| crystal | space group | system | method | remark | result |
|---|---|---|---|---|---|
| B segregant at the Σ3 (111)[1-10] STGB in bcc Mo | - | A = 0.69 nm² per solute | RPBE | the same calculation in r2SCAN missed its lab check | solute trapping energy at the most stable trap site relative to an interstitial site in bulk Mo, negative if trapped -2.51 eV |
| aqueous cleavage of the Si-O bond of Si(OH)2-O in the ring Si(OH)2O(Si(OH)2O)2 (a cluster model of strained SiO2) by water (helped by H3PO4) | - | 3 added explicit waters, c(etchant) = 1 mol/L, along the associative path | r2SCAN-D4/SMD//B3LYP-D4 | this method missed its lab check | largest free energy barrier at 25 °C measured from the reactants or any preceding minimum 55.7 kJ/mol; log10 of the pseudo-first-order Eyring rate constant per bond in s⁻¹ at 25 °C and 1 mol/L etchant 3.0 |
| pair of neutral Sn and La atoms in vacuum | - | lowest-energy electronic solution found, head-on encounter, energy as E_CM | scalar-relativistic ωB97M-V | not checked against measurements | internuclear separation at closest approach for E = 1 eV 2.199 Å; internuclear separation at closest approach for E = 3 eV 2.088 Å; internuclear separation at closest approach for E = 10 eV 1.876 Å; internuclear separation at closest approach for E = 30 eV 1.614 Å; internuclear separation at closest approach for E = 100 eV 1.287 Å; internuclear separation at closest approach for E = 300 eV 1.007 Å |
| TaReSi | Ima2 | r²SCAN meta-GGA geometry, axes labelled b, a, c from longest to shortest | r2SCAN + SOC + Boltzmann transport with a constant mean free path | the same calculation in r2SCAN missed its lab check | ordinary Hall effect (OHE) coefficient in a weak a-axis magnetic field at 295 K (negative for electrons) 12.7 ×10⁻¹⁰ m³/C; low-field ordinary Hall constant at 295 K for a field applied along the b direction (positive if hole-like) -6.46 ×10⁻¹⁰ m³/C; ordinary Hall coefficient R_0 in the low-field limit (T = 295 K, H ∥ c, negative for electrons) 3.17 ×10⁻¹⁰ m³/C; orientationally averaged weak-field ordinary Hall coefficient at 295 K 3.13 ×10⁻¹⁰ m³/C |
| second intermediate in the aqueous cleavage of the Si-O bond of Si(OSiH3)2(OH)-OSiH3 (a cluster model of SiO2) by water (helped by F⁻) | - | 3 further explicit waters, etchant at 1 mol/L, associative path; at this point: adduct | B3LYP-D4/C-PCM | - | r(Si–O_leaving) 1.781 Å |
| vacuum-separated ZrO2 (111) slab containing 3 cation planes and constructed from the non-centrosymmetric orthorhombic structure (space group Pca2_1) | - | polar axis: c, adsorbed H2O: 4 per face, cell area: 46 Å² | r2SCAN+rVV10 | not checked against measurements | mean bond length of oxygen with 2 cation neighbours on the negatively polarised face 2.03 Å; average net Bader charge of O with 2 cation neighbors at the P− surface -1.29 e; mean bond length of oxygen with 3 cation neighbours on the negatively polarised face 2.13 Å; average net Bader charge of O with 3 cation neighbors at the P− surface -1.32 e; mean bond length of oxygen with 4 cation neighbours on the negatively polarised face 2.20 Å; average net Bader charge of O with 4 cation neighbors at the P− surface -1.34 e |
| zirconium thallium carbide MAX phase | - | DFT-r2SCAN optimised crystal structure | LAK + Boltzmann transport with a constant mean free path | the same calculation in r2SCAN missed its lab check; so anisotropic that a polycrystal's value can lie far from the mean | ordinary Hall effect (OHE) coefficient in a weak a-axis magnetic field at 295 K (negative for electrons) 12.9 ×10⁻¹⁰ m³/C; ordinary Hall coefficient R_0 in the low-field limit (T = 295 K, H ∥ c, negative for electrons) 5.22 ×10⁻¹⁰ m³/C; orientationally averaged weak-field ordinary Hall coefficient at 295 K 10.3 ×10⁻¹⁰ m³/C |
| bixbyite In2O3 | Ia-3 | S on O's site, net spin 0 μB at charge +4 and 1 μB at charge +3, in a metastable form at charge +4 | r2SCAN | the same atoms are lower as another defect; one charge is never the lowest (negative U); one vibration describes it poorly; one charge would lose its carrier to a band; the carrier changes its orbital on the way; from an extrapolated curve; such barriers missed their lab check, and real ones can be far lower | classical activation energy for electron capture at charge +4, from the CC diagram 0.09 eV; Marcus barrier height for electron trapping at the defect with charge +4 0.05 eV |
| gaseous gallium triiodide (GaI3) | - | I atom (bonded to Ga; one of 3 alike), isolated molecule | r2SCAN on r2SCAN+rVV10 geometries | - | I Bader charge (ground state) -0.33 e; q_Bader(I) with the core hole (hole charge included) 0.25 e |
| surface reaction SiI2N(C(CH3)(NCH3))(CH3)(ads) → SiIN(C(CH3)(NCH3))(CH3)(ads) + I(ads) on RhSi(011) (MnP structure, Si termination, b < a < c) | - | - | harmonic transition-state theory on RPBE//rev-vdW-DF2 | the saddle has no imaginary mode on a rigid slab | decadic logarithm of the forward rate coefficient in s⁻¹ at 200 °C 12.5; decadic logarithm of the forward rate coefficient in s⁻¹ at 300 °C 12.5; decadic logarithm of the forward rate coefficient in s⁻¹ at 400 °C 12.5; common logarithm of the rate constant of the back reaction in s⁻¹ per site, at 300 °C and unit coverages 5.9 |
| gas-phase reaction SiF3(NHMe) → SiF3 + NHMe | - | - | a collision-limit estimate on PBE0-D3(BJ) | not checked against measurements | common logarithm of an upper bound on the high-pressure-limit rate constant in s⁻¹ at 200 °C -30.6; common logarithm of an upper bound on the high-pressure-limit rate constant in s⁻¹ at 300 °C -22.0; common logarithm of an upper bound on the high-pressure-limit rate constant in s⁻¹ at 400 °C -15.9 |
| gas-phase DEA reaction TiClBr2 + e⁻ → TiBr2 + Cl⁻ | - | - | PBE0-D3(BJ)//ωB97X-D3(BJ) | not checked against measurements | thermochemical onset at 0 K 0.89 eV |
| gas-phase dissociative ionization e⁻ + TiEtCl3 → TiEtCl2⁺ + Cl + 2 e⁻ | - | - | ωB97M-V//ωB97X-D3(BJ) | not checked against measurements | thermochemical onset at 0 K 11.80 eV |
| Ru(0001), with a quarter layer of O in hcp hollows (2×2) | - | surface Ru atom (bonded to 9 Ru, and to F of the adsorbate; 1.2 Å below the adsorbate-free surface's top heavy atom) beside reacted hexafluorobutadiene (split into F (on Ru) and C4F5 (on O and Ru)), coverage 0.99 per nm² | RPBE ΔSCF on r2SCAN+rVV10 geometries | its lab check passed, but had no case like this; other products may be lower | binding energy of the Ru 3d5/2 photoemission line (zero at the Fermi level, calibrated using one measured line) 279.71 eV; Ru 3d5/2 CLS relative to the substrate component -0.28 eV |
| Mo(NH2)(PF3) adsorbed on the Mo/N-terminated (001) surface of β-Mo2N | - | - | rev-vdW-DF2 | this method missed its lab check; some starts fell apart, so it may be short-lived | formation energy relative to Mo(s), HF(g), PH3(g), NH3(g) and H2(g) -2.64 eV |
| gas-phase dissociative ionization e⁻ + Ru(CO)3(thf) → Ru(CO)3 + THF⁺ + 2 e⁻ | - | thf: tetrahydrofuran | r2SCAN-D4//ωB97X-D3(BJ) | not checked against measurements | thermochemical onset at 0 K 10.25 eV |